We ran DFT-r2SCAN on Bi3 Co3 Mg1 Nb2 [Cc] and found that its electrons per atom (filled shells, Nb 4d) is 4.3, its band centre from the valence band top (filled shells, Nb 4d) is -2.13 eV, its electrons per atom (filled shells, Co 3d) is 8.1, its band centre from the valence band top (filled shells, Co 3d) is -1.42 eV, its electrons per atom (filled shells, Bi 6s) is 1.6 and its band centre from the valence band top (filled shells, Bi 6s) is -11.54 eV. When Zr2AuZn6 [P-3m1] is calculated with DFT-r2SCAN, the mean Bader basin volume (Zr) is 16.4 Å³, the mean Bader basin volume (Au) is 22.1 Å³ and the mean Bader basin volume (Zn) is 15.3 Å³. We ran r2SCAN+rVV10 shifted to the HSE06 gap on Cl1 Ra2 Sb1 [R-3m] and found that its computed onset above band gap is 0.05 eV, its onset of direct absorption at 10 per μm is 2.00 eV, its direct absorption at 589 nm is 12 per μm and its efficiency of an ideal solar cell 0.5 μm thick by direct absorption is 28.8 %. When Fe1 S1 Se1 [Pmn2₁] is calculated with DFT-r2SCAN, the bulk modulus is 138 GPa.